rock-salt magnesia, +1% uniaxial strain along [111] by r2SCAN meta-GGA => cell parameter a 4.205 angstrom, mass density 3.601 g cm⁻³, nearest-neighbor distance averaged over all atoms 2.103 angstrom, shortest bond length from Mg to its first coordination sphere 2.103 angstrom, maximum first-shell bond length around magnesium 2.103 angstrom, average lateral strain -0.138 % [observed: unstrained MgO (face-centred cubic, Fm-3m): a = 4.213 Å; unstrained MgO (periclase, Fm-3m): density 3.6 g/cm³ (specific gravity)]
Li4Al4Si3Ge (space group P-43m) by PET-OMAD-S (machine-learned potential) => ΔEf -0.23 eV/atom
K6OTe2 (space group Fm-3m) by N12 => lowest optical-branch frequency at the BZ center (negative for an imaginary mode) 37.35 cm-1, linear birefringence (e-ray index minus o-ray index) 0.000
SrPd2GaP (space group I4mm) by r2SCAN-L => ΔEf -0.80 eV/atom